Within r2SCAN meta-GGA, an ordered alloy with Ca substituting for 1 of 8 Al atoms in AlN (P63mc) (wurtzite structure, neutral Al7CaN8 cell of symmetry Cm, in tension along [0001], other stresses relaxed) (remark: the cell distorts with no load, and only one orientation of that was followed) is found to have a lateral strain ε_lat parallel to [-12-10] at 12.2% axial extension of -1.8 %, a lateral strain ε_lat parallel to [-12-10] at 12.5% axial extension of -1.8 % and a lateral strain ε_lat parallel to [-12-10] at 12.8% axial extension of -1.8 %.

An ordered alloy with B substituting for 1 of 32 Si atoms in Si (Fd-3m) (cell formula Si31B, SG I-43m, charge 0, tensile axis [111], other σ_ij = 0) was studied in r2SCAN meta-GGA, where its strain perpendicular to both the pulling direction and [1-10] at 1% axial extension equals -0.2 %, its strain perpendicular to both the pulling direction and [1-10] at 2.5% axial extension equals -0.5 %, its strain perpendicular to both the pulling direction and [1-10] at 5% axial extension equals -0.9 %, its strain perpendicular to both the pulling direction and [1-10] at 7.5% axial extension equals -1.2 %, its strain perpendicular to both the pulling direction and [1-10] at 10% axial extension equals -1.4 % and its strain perpendicular to both the pulling direction and [1-10] at 12.5% axial extension equals -1.6 %.

Within r2SCAN meta-GGA, NiAl (Pm-3m) (under uniaxial compression along [100], all other stress components relaxed) (remark: past the first instability in r2SCAN) is found to have a lateral strain in the [010] direction at 24% axial compression of 9.0 %, a lateral strain in the [010] direction at 26% axial compression of 9.8 %, a lateral strain in the [010] direction at 28% axial compression of 11.0 % and a lateral strain in the [010] direction at 30% axial compression of 12.7 %.

Within r2SCAN meta-GGA, TaN (Fm-3m) (tensile loading in the [111] direction, uniaxial stress state) (remark: in r2SCAN the structure is unstable, or nearly so, even before it's strained) is found to have a strain perpendicular to both the pulling direction and [1-10] at 30% axial extension of -7.8 %, a strain perpendicular to both the pulling direction and [1-10] at 32.5% axial extension of -8.0 %, a strain perpendicular to both the pulling direction and [1-10] at 35% axial extension of -8.2 %, a strain perpendicular to both the pulling direction and [1-10] at 37.5% axial extension of -8.2 %, a strain perpendicular to both the pulling direction and [1-10] at 40% axial extension of -8.3 % and a strain perpendicular to both the pulling direction and [1-10] at 42.5% axial extension of -8.4 %.

Within r2SCAN meta-GGA, TiN (Fm-3m) (tensile loading in the [210] direction, uniaxial stress state) (remark: past the first instability in r2SCAN) is found to have a lateral strain ε_lat parallel to [001] at 12.5% axial extension of -2.0 %, a lateral strain ε_lat parallel to [001] at 15% axial extension of -2.3 %, a lateral strain ε_lat parallel to [001] at 17.5% axial extension of -2.6 % and a lateral strain ε_lat parallel to [001] at 20% axial extension of -2.9 %.

Within r2SCAN meta-GGA, an ordered alloy with Al on 1 of 4 Ga sites in GaN (P63mc) (wurtzite structure, neutral Ga3AlN4 cell of symmetry P3m1, Al fills whole (0001) planes, in tension along [0001], other stresses relaxed) is found to have a lateral strain ε_lat parallel to [2-1-10] at 1% axial extension of -0.2 %, a lateral strain ε_lat parallel to [2-1-10] at 2.5% axial extension of -0.4 %, a lateral strain ε_lat parallel to [2-1-10] at 5% axial extension of -0.8 %, a lateral strain ε_lat parallel to [2-1-10] at 7.5% axial extension of -1.0 %, a lateral strain ε_lat parallel to [2-1-10] at 10% axial extension of -1.2 % and a lateral strain ε_lat parallel to [2-1-10] at 12.5% axial extension of -1.3 %.